[TM] D03 Fe3Ga (Fm-3m), Ge substituting for Ga, 1 in 8: DOS near E_F (about ±0.4 eV) = 0.927 states/eV per atom, spin polarization P close to the Fermi level = -44.82 %, net spin magnetic moment per cell = 53.92 Bohr magnetons, maximum local spin moment = 2.414 Bohr magnetons
[HSEsol] SrAg9Zn3 (P-1): DOS near E_F (about ±0.4 eV) = 0.295 states/eV per atom
[DFT-LDA] La3Co2Ge4 (C2/m), Si substituting for Ge (3-fold site), 1 in 12: DOS near E_F (about ±0.4 eV) = 0.663 states/eV per atom
[HSE] C1 Ge7 Si8 (Pm), Ga_Si (site 4 of 8), 12.5% Ga-doped: DOS near E_F (about ±0.4 eV) = 0.109 states/eV per atom
[MS1] In4 Pd2 Rh1 (I4/mmm), C_i^{0}, 28-site supercell: DOS near E_F (about ±0.4 eV) = 0.426 states/eV per atom
[GGA-PBEsol] ScRhCu2 (P4/mmm): DOS near E_F (about ±0.4 eV) = 0.215 states/eV per atom
[SCAN] Ce1 Os1 Si3 (I4mm): DOS near E_F (about ±0.4 eV) = 1.074 states/eV per atom
[HSEsol] C1 Ga2 N1 Ti4 (P-3m1), vanadium substituting for titanium (next to 3 C), 1 out of 16: DOS near E_F (about ±0.4 eV) = 0.290 states/eV per atom
[r²SCAN] Ir3 W1 (Pm-3m): DOS near E_F (about ±0.4 eV) = 0.721 states/eV per atom
[HSE12] Ag5InSn (P4/mmm): DOS near E_F (about ±0.4 eV) = 0.311 states/eV per atom
[GGA-PBEsol] B2 Fe4 Mn1 P1 (Fmmm), Cl_P, 1 out of 4: DOS near E_F (about ±0.4 eV) = 0.854 states/eV per atom, spin polarization P close to the Fermi level = -24.38 %, net spin magnetic moment per cell = 32.49 Bohr magnetons, maximum local spin moment = 1.959 Bohr magnetons
[mBEEF] Ir1 Ni1 Y2 (Fm-3m), V_Y^{0}, 32-site supercell: DOS near E_F (about ±0.4 eV) = 0.516 states/eV per atom
[OFR2] ordered In0.625Ga0.375Te (I4/mmm): DOS near E_F (about ±0.4 eV) = 0.413 states/eV per atom
[r2SCAN+SOC] La5In2As (I4/mcm), neutral La vacancy (14-fold site), 32-atom cell: DOS near E_F (about ±0.4 eV) = 0.823 states/eV per atom
[HSE] Ge2 Pd4 Si2 Zr3 (C2/m), Pd_Ge^{0}, 33-site supercell: DOS near E_F (about ±0.4 eV) = 0.331 states/eV per atom
[rev-vdW-DF2] Mn2 O6 Pb1 (P-31m) (remark: not the ground state): DOS near E_F (about ±0.4 eV) = 0.353 states/eV per atom, spin polarization P close to the Fermi level = 59.10 %, maximum local spin moment = 2.520 Bohr magnetons
[GGA-PBEsol] As1 La8 S3 Se4 (R-3m), Sr_La (next to 3 S and 3 Se), 1 out of 16: DOS near E_F (about ±0.4 eV) = 0.499 states/eV per atom
[HSE] L12 VCo3, Au_Co, 1 out of 24: DOS near E_F (about ±0.4 eV) = 0.425 states/eV per atom
[r2SCAN+SOC] B2 V1 W2 (P4/mbm), Ga_B, 1 out of 12: DOS near E_F (about ±0.4 eV) = 0.428 states/eV per atom
[GGA-PBEsol] WAl12 (Im-3), V substituting for W, 1 in 4 (remark: doubtful): DOS near E_F (about ±0.4 eV) = 0.379 states/eV per atom
[MVS] Si2 Ta1 (P3112), Mo_Si, 1 out of 18: DOS near E_F (about ±0.4 eV) = 0.314 states/eV per atom
[GGA-PBEsol] MoIr2Al8 (Immm), neutral Al-on-Ir antisite, 44-atom cell: DOS near E_F (about ±0.4 eV) = 0.328 states/eV per atom
[r²SCAN] C1 N4 Nb1 Ta4 (P3m1), V_Ta^{0} (site 2 of 4), 40-site supercell: DOS near E_F (about ±0.4 eV) = 0.327 states/eV per atom
[MS-PBEl] Al3 La3 Pd1 Si2 (P31m), Cu_Si, 1 out of 12: DOS near E_F (about ±0.4 eV) = 0.472 states/eV per atom